Simulation summary

Formula; System; Functional; Remark; Result
a-Si3N4 surface bearing 4.3 NH2 groups and 4.3 NH groups per nm²; "MoO2Cl2 adsorbed on a full inhibitor layer of pinacolborane (bound by HBpin + H* → BC6H12O2* + H2; 1.7 per nm²), less one molecule per cell,, surface cell area 1.16 nm², p = 10 Pa"; transition-state theory on optB88-vdW//r2SCAN+rVV10; "not checked against measurements; one patch of a glass that a learned potential made; the slab has a lower form; with estimated vibrations"; log10 of the equilibrium site occupancy (fraction of sites) by the intact molecule at 400 °C, neglecting reactions -1.9
W (110), bare; "isopropoxodimethylaluminium adsorbed on a full inhibitor layer of (dimethylamino)trimethylsilane (bound by SiMe3(NMe2) → SiC5H14N* + ½ H2; 2.0 per nm²), less one molecule per cell,, surface cell area 1.48 nm², p = 10 Pa"; transition-state theory on optB88-vdW//r2SCAN+rVV10; "not checked against measurements; with estimated vibrations"; log10 of the equilibrium site occupancy (fraction of sites) by the intact molecule at 250 °C, neglecting reactions 0.0
bare TiN(100) surface; "tricarbonyl(1,3-cyclohexadiene)ruthenium adsorbed on a full inhibitor layer of butanethiol (bound by BuSH → C4H9S* + ½ H2; 5.6 per nm²), surface cell area 1.78 nm², p = 10 Pa"; transition-state theory on r2SCAN+rVV10; "not checked against measurements; its electronic state is in doubt; the reference layer relaxed to a lower form; with estimated vibrations"; log10 of the equilibrium site occupancy (fraction of sites) by the intact molecule at 250 °C, neglecting reactions -11.0
Ru (0001), bare; "HfCl4 adsorbed on a full inhibitor layer of ethanethiol (bound by EtSH → C2H5S* + ½ H2; 6.3 per nm²), surface cell area 1.57 nm², p = 10 Pa"; transition-state theory on optB88-vdW//r2SCAN+rVV10; "not checked against measurements; with estimated vibrations"; log10 of the equilibrium site occupancy (fraction of sites) by the intact molecule at 250 °C, neglecting reactions -9.3
Cu (111), bare; "MoO2Cl2 adsorbed on a full inhibitor layer of pyridine (bound by pyridine → C5H4N* + ½ H2; 4.7 per nm²), surface cell area 1.48 nm², p = 10 Pa"; transition-state theory on r2SCAN+rVV10; "not checked against measurements; the adsorbed precursor is ionized, so this holds only at about one per cell; with estimated vibrations"; log10 of the equilibrium site occupancy (fraction of sites) by the intact molecule at 400 °C, neglecting reactions -4.1
OH-terminated amorphous SiO2 (4.1 OH nm⁻²); "(2,4-dimethylpentadienyl)(ethylcyclopentadienyl)ruthenium adsorbed on a full inhibitor layer of bis(dimethylamino)dimethylsilane (bound by SiMe2(NMe2)2 + H* → SiC4H12N* + C2H7N; 2.1 per nm²), less one molecule per cell,, surface cell area 1.45 nm², p = 10 Pa"; transition-state theory on optB88-vdW//r2SCAN+rVV10; "not checked against measurements; one patch of a glass that a learned potential made; the reference layer relaxed to a lower form; the slab has a lower form; with estimated vibrations"; log10 of the equilibrium site occupancy (fraction of sites) by the intact molecule at 250 °C, neglecting reactions -4.4
bare amorphous Al2O3; "tetrakis(dimethylamido)hafnium adsorbed on a full inhibitor layer of (dimethylamino)trimethylsilane (bound by SiMe3(NMe2) → SiC4H12N* + CH3*; 0.9 per nm²), 1.11 nm² cell, gas at 10 Pa"; transition-state theory on rev-vdW-DF2//r2SCAN+rVV10; "not checked against measurements; one patch of a glass that a learned potential made; with estimated vibrations"; log10 of the equilibrium site occupancy (fraction of sites) by the intact molecule at 250 °C, neglecting reactions -6.8
H-capped silicon (100)-(2×1) surface, one H on each atom of the dimers; BCl3 adsorbed, surface cell area 1.18 nm², p = 10 Pa; transition-state theory on r2SCAN+rVV10; not checked against measurements; log10 of the equilibrium site occupancy (fraction of sites) by the intact molecule at 250 °C, neglecting reactions -9.6